First-principles data

Calculations on the reaction Si3H8* + Cl* → SiH3SiH2SiH2* + HCl* on Si-terminated C54-TiSi2(111) with rev-vdW-DF2 (remark: this method missed its lab check) yield a ΔE‡ from the separately adsorbed reactants of 1.18 eV.
With r2SCAN+rVV10//rev-vdW-DF2, we obtain for the reaction CHCHCHC* + O* → CCHCHC* + OH* on Rh(111) (remark: the same calculation in rev-vdW-DF2 missed its lab check; the slab's lower magnetic state isn't used) a ΔE‡ from the separately adsorbed reactants of 1.43 eV.
Calculations on the conversion of adsorbed MoO2Cl2 and adsorbed hydrogen into adsorbed MoO2Cl and adsorbed HCl on Mo(321) with optB88-vdW//rev-vdW-DF2 (remark: the same calculation in rev-vdW-DF2 missed its lab check; probably too high; only an estimate, as no saddle converged) yield a ΔE‡ from the separately adsorbed reactants of 2.66 eV.
Calculations on the reaction Ta(NH)Br4* + H* → Ta(NH)Br3* + HBr* on N-terminated ε-TaN(10-11) with rev-vdW-DF2 (remark: this method missed its lab check; only an estimate, as no saddle converged) yield a ΔE‡ from the separately adsorbed reactants of 1.64 eV.
With optB88-vdW//rev-vdW-DF2, we obtain for the reaction Cu(acac)* + O* → Cu(CH3C(O)CHC(CH2)O)* + OH* on Cu(111) (acac: acetylacetonate) (remark: the same calculation in rev-vdW-DF2 missed its lab check) a ΔE‡ from the separately adsorbed reactants of 0.66 eV.
With rev-vdW-DF2, we obtain for the conversion of Al(N(CH3)2)3 and RuF5 into Al(N(CH3)2)3F and RuF4 (all adsorbed) on the aluminum-terminated (100) face of RuAl (remark: this method missed its lab check; the saddle has no imaginary mode on a rigid slab; further bonds break past the saddle) a ΔE‡ from the separately adsorbed reactants of 0.12 eV.
With r2SCAN+rVV10//rev-vdW-DF2, we obtain for the NH* + O* → OH* + N* step on the Al-terminated (110) facet of Al3Ti (remark: the same calculation in rev-vdW-DF2 missed its lab check; the top lies below the separated reactants or products) a ΔE‡ from the separately adsorbed reactants of 1.14 eV.
Calculations on the conversion of adsorbed Al(CH3)3 and adsorbed RhF6 into adsorbed Al(CH3)3F and adsorbed RhF5 on Al/Rh-terminated RhAl(110) with RPBE//rev-vdW-DF2 (remark: a lower minimum lies just before the saddle; further bonds break past the saddle; the top lies below the separated reactants or products) yield a ΔE‡ from the separately adsorbed reactants of -0.72 eV.
With r2SCAN+rVV10//rev-vdW-DF2, we obtain for formation of NH2* and HI* from NH3* and I* on Al-terminated γ-TiAl(110) (remark: the same calculation in rev-vdW-DF2 missed its lab check; a lower minimum lies just before the saddle; only an estimate, as no saddle converged; the slab's lower magnetic state isn't used) a ΔE‡ from the separately adsorbed reactants of 1.90 eV.
Calculations on C6H6* + O* → cyclo[CCHCHCHCHCH]* + OH* on the W(110) surface with optB88-vdW//rev-vdW-DF2 (remark: the same calculation in rev-vdW-DF2 missed its lab check) yield a ΔE‡ from the separately adsorbed reactants of 1.54 eV.
Calculations on the reaction RuOF4* + BH2* → RuOF3* + BH2F* on Ru(0001) with r2SCAN+rVV10//rev-vdW-DF2 (remark: the same calculation in rev-vdW-DF2 missed its lab check) yield a ΔE‡ from the separately adsorbed reactants of 0.76 eV.
With RPBE//rev-vdW-DF2, we obtain for the elementary step *Rh(CH2CHCH2)(CO)2 + *H → *Rh(CO)2 + *CH3CHCH2 on the Si-terminated RhSi(011) surface (MnP structure, b < a < c) (remark: only an estimate, as no saddle converged) a ΔE‡ from the separately adsorbed reactants of 0.28 eV.
Calculations on the reaction Pt(CH3)3(Cp)* + H* → Pt(CH3)3* + CpH* on Si-terminated PtSi(011) (axes b < a < c) with optB88-vdW//rev-vdW-DF2 (remark: the same calculation in rev-vdW-DF2 missed its lab check; the path may rise further; a much lower path may exist; only an estimate, as no saddle converged) yield a ΔE‡ from the separately adsorbed reactants of 1.28 eV.
Calculations on the reaction Ir(CH2CHCH2)* + H* → Ir* + CH3CHCH2* on Ir(211) with rev-vdW-DF2 (remark: this method missed its lab check; only an estimate, as no saddle converged) yield a ΔE‡ from the separately adsorbed reactants of 0.97 eV.
Calculations on adsorbed MoF6 + adsorbed H → adsorbed MoF5 + adsorbed HF on Si-terminated Mo3Si(110) with r2SCAN+rVV10//rev-vdW-DF2 (remark: the same calculation in rev-vdW-DF2 missed its lab check) yield a ΔE‡ from the separately adsorbed reactants of 1.77 eV.
Calculations on the reaction Ni(EtCp)* + H* → Ni* + EtCpH* on Ni/Si-terminated NiSi(111) (EtCpH: 1-ethylcyclopentadiene) with optB88-vdW//rev-vdW-DF2 (remark: the same calculation in rev-vdW-DF2 missed its lab check; the saddle is only one stage's, and another may be higher; DFT didn't follow the whole path) yield a ΔE‡ from the separately adsorbed reactants of 2.04 eV.
With rev-vdW-DF2, we obtain for the reaction NH3* + I* → NH2* + HI* on N/Ti-terminated TiN(100) (remark: this method missed its lab check; a lower minimum lies just before the saddle) a ΔE‡ from the separately adsorbed reactants of 2.01 eV.
Calculations on the reaction Si3H8* + Cl* → SiH3SiH2SiH2* + HCl* on Sc/Si-terminated ScSi(010) (axes c < a < b) with r2SCAN+rVV10//rev-vdW-DF2 (remark: the same calculation in rev-vdW-DF2 missed its lab check; the program warned about an electronic state; freeing the products takes more than this barrier; only an estimate, as no saddle converged; a reactant or product has no intact minimum) yield a ΔE‡ from the separately adsorbed reactants of 2.28 eV.
Calculations on the reaction Mo(NH2)Cl* + H* → Mo(NH2)* + HCl* on Mo/N-terminated β-Mo2N(001) with r2SCAN+rVV10//rev-vdW-DF2 (remark: the same calculation in rev-vdW-DF2 missed its lab check; the program warned about an electronic state; the saddle is only one stage's, and another may be higher; DFT didn't follow the whole path) yield a ΔE‡ from the separately adsorbed reactants of 3.22 eV.
With r2SCAN+rVV10//rev-vdW-DF2, we obtain for the reaction Al(N(CH3)2)3* + Ni(tmeda)Cl2* → Al(N(CH3)2)3Cl* + Ni(tmeda)Cl* on Al/Ni-terminated NiAl(110) (tmeda: tetramethylethylenediamine) (remark: the same calculation in rev-vdW-DF2 missed its lab check; only an estimate, as no saddle converged) a ΔE‡ from the separately adsorbed reactants of 0.77 eV.
With RPBE//rev-vdW-DF2, we obtain for the elementary step MoO2Cl2* + H* → MoO2Cl* + HCl* on hexagonal MoSi2(10-11) with Si termination (remark: the saddle is only one stage's, and another may be higher; DFT didn't follow the whole path) a ΔE‡ from the separately adsorbed reactants of 1.38 eV.
With optB88-vdW//rev-vdW-DF2, we obtain for RuCl4* + SiH3* → RuCl3* + SiH3Cl* on Ru/Si-terminated RuSi(110) (CsCl-type) (remark: the same calculation in rev-vdW-DF2 missed its lab check; the saddle is only one stage's, and another may be higher; DFT didn't follow the whole path) a ΔE‡ from the separately adsorbed reactants of 0.61 eV.
Calculations on the conversion of adsorbed NH3 and adsorbed oxygen into adsorbed NH2 and adsorbed OH on Co(0001) with optB88-vdW//rev-vdW-DF2 (remark: the same calculation in rev-vdW-DF2 missed its lab check; a lower minimum lies just before the saddle) yield a ΔE‡ from the separately adsorbed reactants of 0.90 eV.